Simulation summary

Calculations on Ba2Nb2O7 (space group Cmc21) with DFT-r2SCAN yield a frequency of the most intense Raman mode of 95 cm^-1, an integrated intensity of the strongest Raman line as a percentage of the total of 10, an absolute Raman scattering efficiency of the strongest line of 230 ×10⁻⁹ per cm per sr, a Raman efficiency summed over all modes of 2300 ×10⁻⁹ per cm per sr and a mean optical dielectric constant of 4.41.
With r2SCAN+rVV10 and r2SCAN, we obtain for sodium octahydridotriborate (space group Pmn2₁) a frequency of the most intense Raman mode of 2505 cm^-1, an integrated intensity of the strongest Raman line as a percentage of the total of 26, an absolute Raman scattering efficiency of the strongest line of 240 ×10⁻⁹ per cm per sr, a Raman efficiency summed over all modes of 950 ×10⁻⁹ per cm per sr and a mean optical dielectric constant of 2.72.
Calculations on Zn₂BO₄H (space group P2₁) with DFT-r2SCAN yield a frequency of the most intense Raman mode of 3482 cm^-1, an integrated intensity of the strongest Raman line as a percentage of the total of 27, an absolute Raman scattering efficiency of the strongest line of 43 ×10⁻⁹ per cm per sr, a Raman efficiency summed over all modes of 160 ×10⁻⁹ per cm per sr and a mean optical dielectric constant of 2.72.
Calculations on lanthanum polyphosphate (space group C222₁) with DFT-r2SCAN yield a frequency of the most intense Raman mode of 1194 cm^-1, an integrated intensity of the strongest Raman line as a percentage of the total of 17, an absolute Raman scattering efficiency of the strongest line of 38 ×10⁻⁹ per cm per sr, a Raman efficiency summed over all modes of 220 ×10⁻⁹ per cm per sr and a mean optical dielectric constant of 2.65.